{"compound": "In5PAsSb3", "space_group": "R3m, no. 160", "method": "MACE-MPA-0 (machine-learned potential)", "B0 [GPa]": 45}
{"compound": "NiRuSi4", "space_group": "C2/m, no. 12", "method": "MACE-MPA-0 (machine-learned potential)", "B0 [GPa]": 169}
{"compound": "Pt3PdS4", "space_group": "Fmmm, no. 69", "method": "DFT-r2SCAN", "B0 [GPa]": 135}
{"compound": "FePCl", "space_group": "Pmn2_1, no. 31", "method": "DFT-PBE", "B0 [GPa]": 83}
{"compound": "Hf2SiGeO8", "space_group": "Immm, no. 71", "method": "DFT-PBE", "B0 [GPa]": 223}
{"compound": "HfGeSi4N8", "space_group": "Pm, no. 6", "method": "GFN1-xTB (tight binding)", "B0 [GPa]": 126}
{"compound": "Al6ThLu", "space_group": "P-6m2, no. 187", "method": "MACE-MPA-0 (machine-learned potential)", "B0 [GPa]": 85}
{"compound": "Ge4TeS3", "space_group": "R3m", "method": "DFT-PBEsol", "B0 [GPa]": 35}
{"compound": "Cd4SO3", "space_group": "P-43m", "method": "SevenNet-l3i5 (machine-learned potential)", "B0 [GPa]": 78}
{"compound": "Al3NiCoIr", "space_group": "P4mm, no. 99", "method": "DFT-PBEsol", "B0 [GPa]": 200}
{"compound": "NiPdSi2", "space_group": "Pmn2_1, no. 31", "method": "DFT-PBEsol", "B0 [GPa]": 176}
{"compound": "In3Al2BP3Sb3", "space_group": "P31m", "method": "PET-OMat-S (machine-learned potential)", "B0 [GPa]": 58}
{"compound": "VTaNbC3", "space_group": "Imm2", "method": "PET-OMat-S (machine-learned potential)", "B0 [GPa]": 286}
{"compound": "Ru3FeNi4", "space_group": "R-3m, no. 166", "method": "SevenNet-l3i5 (machine-learned potential)", "B0 [GPa]": 228}
{"compound": "SnGe2SiO8", "space_group": "Pm, no. 6", "method": "MACE-MPA-0 (machine-learned potential)", "B0 [GPa]": 212}
{"compound": "zinc-blende GaSb", "method": "DFT (LDA)", "B0 [GPa]": 54, "measured": "bulk modulus = 56 GPa (zincblende)"}